DFT results

The point defect Al_Po in Cs2PoBr6 (space group Fm-3m) (1 out of 4) was studied in r2SCAN+rVV10 (remark: doubtful: the moment doesn't fit the electron count, so bands are partly filled on this k-mesh), where its net spin moment of the cell equals 0.593 μB and its largest spin moment on one atom equals 0.065 μB. Within DFT-r2SCAN, HfFe2Ni3 (space group Imm2) is found to have a bulk modulus of 178 GPa. Within DFT-HSE06, Zn substituting for Al (site 3 of 3) in GaAl5P6 (space group P-4m2) (1 in 20) (remark: doubtful: it includes the strain energy of another functional's geometry) is found to have a substitution energy of 2.01 eV. Ba3Cr2S6 (space group R-3c) was studied in r2SCAN+rVV10 (remark: not the ground state), where its largest spin moment on one atom equals 2.989 μB. A (1 1 0) slab of Ti2Ag5 (space group I4/mmm) (film 4.1 angstroms in thickness) was studied in WC, where its calculated band gap equals 0.00 eV. The point defect Cl_N (site 3 of 3) in Y2C3N6 (space group C2/m) (4.17% Cl substitution) was studied in DD-RSH-CAM, where its calculated widest gap near the Fermi level equals 4.705 eV and its calculated gap between filled and empty levels equals 4.705 eV. Within WC, Heusler TiCu2Al is found to have a density of states within about 0.2 eV of the Fermi level of 0.423 states/eV per atom and a mean Fermi velocity of 5.002 10⁵ m/s. Ga4Al2P3Sb2As (space group R3) was studied in DFT-r2SCAN, where its mean electron effective mass equals 0.20 m_e.